formula & symmetry & case & functional & work function [eV] \\
\hline
ZrHfN2 & P4/mmm & (110) surface, 6.8 Å film & DFT-LDA & 2.46 \\